Computed values

formula; space group; case; method; remark; result
oxygen vacancy in amorphous indium–zinc oxide (In:Zn atomic ratio 2:1); -; 23 sampled electron trap sites, EF at the CBM; DD-PBE0; "a learned potential made the glass; not checked against measurements"; sites stable in the 0 charge state, as a share of all sites 30 %
tetragonal perovskite barium titanate; -; bismuth dopant on a barium site; r2SCAN with HSE06 band edges + a hydrogenic model with r2SCAN's band mass; "the perfect host is probably unstable at 0 K; spin-orbit coupling matters here, and is left out; the host's gap is unsure"; "(+1/0) level relative to the valence band maximum 3.31 eV; (+1/0) level's depth below the conduction band minimum 0.00 eV"
3C-silicon carbide; F4̄3m; vanadium dopant on a silicon site, 3C polytype, charge -1, spin 1, about Td symmetry, nucleus: Si with 4 C at 1.88 to 1.89 Å, 4.35 Å from the atom with the most spin, mean of 6 alike; DFT-HSE06; the isotropic part lacks core polarization; "²⁹Si A-tensor principal component of least magnitude -0.36 MHz; intermediate-magnitude principal value of the ²⁹Si hyperfine tensor -0.37 MHz; largest-magnitude principal value of the ²⁹Si hyperfine tensor -0.96 MHz"
pristine In₀.₅Ga₀.₅As (110) facet; -; "surface In atom (bonded to 2 As, and to 2 O of the adsorbate; 0.7 Å below the adsorbate-free surface's top heavy atom) beside intact adsorbed RuO4, coverage = 0.69/nm2"; r2SCAN ΔSCF on r2SCAN+rVV10 geometries; "its lab check passed, but had no case like this; the alloy is an ordered stand-in; its calibration, in a metal, may not carry over; a bond of the surface opens"; binding energy Eb of the indium 3d5/2 level with respect to the vacuum level of the surface without adsorbates (calibrated to one measured line) 449.46 eV